Simulation summary

MS-B86bl predicts that Nb3Se2 (space group I4/mmm) has a N(E) within ~0.4 eV of E_F of 0.509 states/eV per atom. BEEF-vdW gives a neutral V_Hf center (next to 12 Fe, 1 Hf and 3 Mo) in Hf3MoFe8 (space group Cm) (36-atom cell) (remark: doubtful) a N(E) within ~0.4 eV of E_F of 1.005 states/eV per atom, a spin polarization near E_F of -4.48 %, a total spin magnetic moment of the cell of 35.11 μ_B and a largest single-site spin moment (m_max) of 1.785 μ_B. r2SCAN+rVV10 gives a neutral O_i center in V5B2Ge (space group I4/mcm) (32-atom cell) a N(E) within ~0.4 eV of E_F of 0.420 states/eV per atom. PBEsol predicts that a neutral Sn_Te center in In2SnTe (space group I-42d) (32-atom cell, from the pure elements) (remark: doubtful) has an energy of formation of 1.02 eV. MS1 predicts that a (101) slab of ScV2 (space group I4/mmm) (9.0 Å film) has an electron work function of 3.52 eV. PBEsol gives a (001) slab of TiVO4 (space group C2/m) (12.3 Å film) a largest single-site spin moment (m_max) of 0.927 μ_B. SOGGA predicts that Au2CuSn (space group R3m) has a N(E) within ~0.4 eV of E_F of 0.339 states/eV per atom. WC predicts that a neutral V_Cu center in quadruple perovskite YFe4Cu3O12 (space group Im-3) (40-atom cell) has a N(E) within ~0.4 eV of E_F of 0.526 states/eV per atom, a spin polarization near E_F of -19.21 %, a total spin magnetic moment of the cell of 21.87 μ_B and a largest single-site spin moment (m_max) of 2.401 μ_B. r2SCAN gives AuCuF6 (space group P21/c) a mean atomic volume of 14.2 Å^3/atom. HSE06 gives a Cd_Ag center (site 3 of 3) in Ag6Zn6Sn (space group C2/m) (1 in 12) a N(E) within ~0.4 eV of E_F of 0.217 states/eV per atom. optB88-vdW gives Li substituting for Mg in MgRuIrGe (space group F-43m) (1 in 8) (remark: doubtful: it includes the strain energy of another functional's geometry) a ΔE_sub of 0.26 eV. r2SCAN gives a (11-20) slab of La2Y3 (space group R-3m) (3.6 Å film) (remark: doubtful: the cells may differ in a second way, such as a distortion that only some of them made, so their differences needn't come from the stated change) a surface energy per unit area of 1.02 J/m2. DSH gives a neutral Al_P center (site 2 of 3) in Al7P6As (space group Imm2) (28-atom cell) (remark: doubtful: the moment doesn't fit the electron count, so bands are partly filled on this k-mesh) a calculated highest occupied to lowest unoccupied eigenvalue gap of 0.000 eV, a total spin magnetic moment of the cell of 1 μ_B and a largest single-site spin moment (m_max) of 0.117 μ_B. OFR2 predicts that NiSnSb (space group R-3m) has a N(E) within ~0.4 eV of E_F of 0.505 states/eV per atom. MACE-MPA-0 (machine-learned potential) predicts that NiAgSe3 (space group C2/m) has a lowest ω_opt(Γ) (< 0 if imaginary) of 43.38 cm^-1. GAM predicts that BaNiO2 (space group Cmcm) (remark: doubtful: it includes the strain energy of another functional's geometry) has a formation enthalpy of -1.44 eV atom⁻¹. RS-DDH gives NaInTiF6 (space group P312) a calculated maximum bandgap in the neighbourhood of the Fermi energy of 5.229 eV and a calculated highest occupied to lowest unoccupied eigenvalue gap of 5.229 eV. sX-LDA predicts that CsInBr3 (space group P-1) has a calculated band gap of 3.26 eV. HISS predicts that a (010) slab of Pd3NiZn2 (space group Cmmm) (6.3 Å film) (remark: doubtful) has an electron work function of 4.65 eV. HSE06 gives a neutral Ni_La center in La2PdNi3Ga4 (space group P-4m2) (30-atom cell) a N(E) within ~0.4 eV of E_F of 0.508 states/eV per atom. SevenNet-0 (machine-learned potential) gives Ca3Sn5 (space group Cmcm) a θ_D from the mean sound velocity of 111.5 K. LDA predicts that a (100) slab of Ta2InSe2S2 (space group Imm2) (5.1 Å film) (remark: doubtful) has an electron work function of 4.63 eV. rev-vdW-DF2+SOC gives Ce2GeBr2 (space group P-3m1) a largest single-site spin moment (m_max) of 0.766 μ_B and a largest single-atom μ_orb (magnitude) of 0.658 μ_B. LDA gives Au substituting for Cd (site 1 of 3) in Cd3HgSe4 (space group Pm) (1 in 12) (remark: doubtful) a total spin magnetic moment of the cell of 0.040 μ_B and a largest single-site spin moment (m_max) of 0.008 μ_B. rMS-RPBEl predicts that a neutral In_Pd center (site 1 of 3) in Mg4Pd3In (space group P4/mmm) (32-atom cell, from the pure elements) (remark: doubtful: it includes the strain energy of another functional's geometry) has an energy of formation of 1.41 eV. r2SCAN gives a neutral H_i center in KNa2Cu3P2 (space group R-3m) (32-atom cell) a calculated highest occupied to lowest unoccupied eigenvalue gap of 0.000 eV. LDA gives a 2D form of InSbS3 (space group C2/m) (1 layer) an orientationally averaged effective hole mass (harmonic average) of 0.764 m0. r2SCAN predicts that a (11-20)-oriented film of FrCrSe2 (about 8 Å thick (on the ordered crystal's own axes), with Na for the outermost Fr) has an electron affinity (EA) of 3.75 eV. PBEsol predicts that a neutral V_Al center in ordered In0.6Al0.4N (space group I-4m2) (50-atom cell) has a total spin magnetic moment of the cell of 3 μ_B and a largest single-site spin moment (m_max) of 0.444 μ_B. r2SCAN+SOC predicts that a (11-20) slab of RbLiSnF6 (space group P312) (8.1 Å film) (remark: doubtful: it includes the strain energy of another functional's geometry) has a surface energy per unit area of 0.76 J/m2. TASK gives NaAsS2 (space group C2/c) (remark: doubtful) an electron effective mass m* of 0.64 m0. GW (G0W0 from HSE06) gives a Pt_Ge center in zinc metagermanate ilmenite (1 in 8) a calculated maximum bandgap in the neighbourhood of the Fermi energy of 4.504 eV and a calculated highest occupied to lowest unoccupied eigenvalue gap of 4.504 eV.